Computed values

When TS3 of F⁻ attack on the Ta-O bond of the TaO(OH)₂-OTaO(OH)₂ cluster model of Ta₂O₅ in aqueous solution (6 further explicit waters, etchant at 1 mol/L, a path on which the metal first binds the new group; at this point: Ta-O breaks) is calculated with ωB97M-V/SMD//B3LYP-D4, the intrinsic atomic orbital charge on the central Ta is 1.97 e and the intrinsic atomic orbital charge on the leaving O is -0.82 e.